the gas-phase protolysis Ta(CH3)3Cl2 + HI → Ta(CH3)2Cl2I + CH4 was studied in ωB97M-V//ωB97X-D3(BJ), where its ratio of the Eckart tunneling-corrected to the uncorrected rate constant for the highest TS at 100 °C equals 1, its ratio of the Eckart tunneling-corrected to the uncorrected rate constant for the highest TS at 200 °C equals 1, its ratio of the Eckart tunneling-corrected to the uncorrected rate constant for the highest TS at 300 °C equals 1 and its ratio of the Eckart tunneling-corrected to the uncorrected rate constant for the highest TS at 400 °C equals 1.
the gas-phase ligand exchange WH(O)F3 + SiH4 → WH2(O)F2 + SiH3F was studied in ωB97M-V//ωB97X-D3(BJ) (ωB97X-V for some structures), where its ratio of the Eckart tunneling-corrected to the uncorrected rate constant for the highest TS at 100 °C equals 1, its ratio of the Eckart tunneling-corrected to the uncorrected rate constant for the highest TS at 200 °C equals 1, its ratio of the Eckart tunneling-corrected to the uncorrected rate constant for the highest TS at 300 °C equals 1 and its ratio of the Eckart tunneling-corrected to the uncorrected rate constant for the highest TS at 400 °C equals 1.
the gas-phase protolysis SiH2(N(CH3)2)(OCH3) + CH3OH → SiH(N(CH3)2)(OCH3)2 + H2 was studied in ωB97M-V//ωB97X-D3(BJ), where its ratio of the Eckart tunneling-corrected to the uncorrected rate constant for the highest TS at 100 °C equals 2.7, its ratio of the Eckart tunneling-corrected to the uncorrected rate constant for the highest TS at 200 °C equals 1.8, its ratio of the Eckart tunneling-corrected to the uncorrected rate constant for the highest TS at 300 °C equals 1.5 and its ratio of the Eckart tunneling-corrected to the uncorrected rate constant for the highest TS at 400 °C equals 1.3.
Within ωB97M-V//ωB97X-D3(BJ), the gas-phase reaction of (acac)Ir(cod) with SiH2Cl2 to form Ir(SiHCl2)(cod) and enolic acetylacetone (Hacac: acetylacetone (enol), acac: acetylacetonate, cod: 1,5-cyclooctadiene) is found to have a ratio of the Eckart tunneling-corrected to the uncorrected rate constant for the highest TS at 100 °C of 1, a ratio of the Eckart tunneling-corrected to the uncorrected rate constant for the highest TS at 200 °C of 1, a ratio of the Eckart tunneling-corrected to the uncorrected rate constant for the highest TS at 300 °C of 1 and a ratio of the Eckart tunneling-corrected to the uncorrected rate constant for the highest TS at 400 °C of 1.
Within ωB97M-V//ωB97X-D3(BJ) (ωB97X-V for some structures), the gas-phase ligand exchange MoCp(CO)2(NO) + Al(CH3)3 → Mo(CH3)(CO)2(NO) + Al(CH3)2Cp is found to have a ratio of the Eckart tunneling-corrected to the uncorrected rate constant for the highest TS at 100 °C of 1, a ratio of the Eckart tunneling-corrected to the uncorrected rate constant for the highest TS at 200 °C of 1, a ratio of the Eckart tunneling-corrected to the uncorrected rate constant for the highest TS at 300 °C of 1 and a ratio of the Eckart tunneling-corrected to the uncorrected rate constant for the highest TS at 400 °C of 1.
Within ωB97M-V//ωB97X-D3(BJ), Ti(CH3)Cl3 + Si2Cl6 → Ti(SiCl3)(CH3)Cl2 + SiCl4 (silylation, gas phase) is found to have a ratio of the Eckart tunneling-corrected to the uncorrected rate constant for the highest TS at 100 °C of 1, a ratio of the Eckart tunneling-corrected to the uncorrected rate constant for the highest TS at 200 °C of 1, a ratio of the Eckart tunneling-corrected to the uncorrected rate constant for the highest TS at 300 °C of 1 and a ratio of the Eckart tunneling-corrected to the uncorrected rate constant for the highest TS at 400 °C of 1.